{"formula": "Rb2PbGe2Se4", "sg": "C2/m", "xc": "PBEsol", "mean atomic volume [Å3/atom]": 28.9}
{"formula": "ordered Cs0.5Rb0.5NaCuP", "sg": "Pm, No. 6", "xc": "HSE06", "mean atomic volume [Å3/atom]": 27.9}
{"formula": "InAlGaAs2Sb", "sg": "P1", "xc": "PET-OMAD-S (machine-learned potential)", "mean atomic volume [Å3/atom]": 26.4}
{"formula": "NiAu2Sn4", "sg": "C2/m", "xc": "MACE-MPA-0 (machine-learned potential)", "mean atomic volume [Å3/atom]": 22.8}